GGA-PBEsol run on Cs4BeAs2 [R-3m] (remark: without LO-TO splitting) finished: highest zone-center phonon frequency = 768 cm-1
GGA-PBEsol run on Sr₄MgTe₅ (strontium magnesium telluride) [#166] (remark: without LO-TO splitting) finished: highest zone-center phonon frequency = 217 cm-1
SevenNet-0 (machine-learned potential) run on BaTiAs2 [P63/mmc], +2.4% biaxial strain in the (0001) plane (remark: without LO-TO splitting) finished: highest zone-center phonon frequency = 216 cm-1
r²SCAN run on Mo-Ru-Al compound MoRu₃Al₂ [#123] (remark: without LO-TO splitting) finished: highest zone-center phonon frequency = 353 cm-1
LDA run on TeAsBr [P3m1] (remark: without LO-TO splitting) finished: highest zone-center phonon frequency = 234 cm-1
r²SCAN run on ScAgS₂ (scandium silver sulfide) [#156] (remark: without LO-TO splitting) finished: highest zone-center phonon frequency = 357 cm-1
GGA-PBEsol run on KHg₂InSe₄ (potassium mercury indium selenide) [#23], shear strain of +4.5% between the [100] and [010] directions (remark: without LO-TO splitting) finished: highest zone-center phonon frequency = 242 cm-1
GGA-PBEsol run on BaCdO₂ (barium cadmium oxide) [#166] (remark: without LO-TO splitting) finished: highest zone-center phonon frequency = 407 cm-1
PET-OMAD-S (machine-learned potential) run on ordered Ca₀.₂Sr₀.₈ [#166] (remark: without LO-TO splitting) finished: highest zone-center phonon frequency = 122 cm-1
GGA-PBEsol run on ordered ZnS₀.₆Se₀.₂Te₀.₂ [#160], (101̄0) in-plane biaxial strain of +1.5% (remark: without LO-TO splitting) finished: highest zone-center phonon frequency = 322 cm-1
SOGGA run on ordered LiMg₀.₅Hg₀.₅Bi [#115] (remark: without LO-TO splitting) finished: highest zone-center phonon frequency = 291 cm-1
WC run on TaW₂N₃ (tantalum tungsten nitride) [#123] (remark: without LO-TO splitting) finished: highest zone-center phonon frequency = 654 cm-1
r²SCAN run on Pb2Sn2HgS5 [Cm], +1.5% biaxial strain in the (010) plane, other dimensions held (remark: without LO-TO splitting) finished: highest zone-center phonon frequency = 326 cm-1
PET-OMat-S (machine-learned potential) run on Nb-Co compound NbCo₂ [#71] (remark: without LO-TO splitting) finished: highest zone-center phonon frequency = 221 cm-1
GGA-PBEsol run on ordered YAgSe₁.₅S₀.₅ [#8], at p = 8 GPa (remark: without LO-TO splitting) finished: highest zone-center phonon frequency = 309 cm-1
GGA-PBEsol run on HgZn4S2Se3 [R3m] (remark: without LO-TO splitting) finished: highest zone-center phonon frequency = 326 cm-1
GGA-PBEsol run on Cr-Mn-Ni compound CrMn₂Ni [#225], +3.6% (001) biaxial strain, out-of-plane dimension fixed (remark: doubtful; without LO-TO splitting) finished: highest zone-center phonon frequency = 240 cm-1
GGA-PBEsol run on Pt-In-Sn compound Pt₂InSn [#123] (remark: without LO-TO splitting) finished: highest zone-center phonon frequency = 159 cm-1
HSE run on CGe₃Si₂ [#44], (001) in-plane biaxial strain of +1% (remark: without LO-TO splitting) finished: highest zone-center phonon frequency = 663 cm-1
PET-OMAD-S (machine-learned potential) run on stannite-type Cu₂GeHgS₄, (110) in-plane biaxial strain of -1% (remark: without LO-TO splitting) finished: highest zone-center phonon frequency = 369 cm-1
r²SCAN run on In2SnS [I-42d], +1.5% biaxial strain in the (001) plane, other dimensions held (remark: without LO-TO splitting) finished: highest zone-center phonon frequency = 211 cm-1
SevenNet-0 (machine-learned potential) run on VCrNi8 [P4/m] (remark: without LO-TO splitting) finished: highest zone-center phonon frequency = 281 cm-1
GGA-PBEsol run on SnZrF6 [R-3] (remark: without LO-TO splitting) finished: highest zone-center phonon frequency = 599 cm-1
PET-MAD-S 1.6 (machine-learned potential) run on Mg₂RaS₂Te [#71] (remark: without LO-TO splitting) finished: highest zone-center phonon frequency = 318 cm-1